compound, theory, remark, result
Mo(110)/ML ZrSe3, r2SCAN+rVV10 with HSE06 band edges, "the sheet didn't stay whole; this method failed a lab check: a barrier's change between two contacts, against spectra", electron barrier height 0.113 eV; hole barrier height 1.11 eV
YPtSb(100) [F-43m]/LiI(100) [Fm-3m], r2SCAN+rVV10, -, ideal work of separation 0.457 J/m²; shortest film–substrate distance 2.66 angstrom; potential step due to the interface dipole 0.879 eV
Fm-3m CoSi2(111) on Fm-3m ScN(100), r2SCAN+rVV10 with HSE06 band edges, this method failed a lab check: a barrier's change between two metals on one substrate, electron barrier height -0.154 eV; hole barrier height 1.08 eV
I4/mmm TiAl3(001) on Cmc21 SrBi2Ta2O9(100), r2SCAN+rVV10, this method failed a lab check: work of separation, ideal work of separation 3.72 J/m²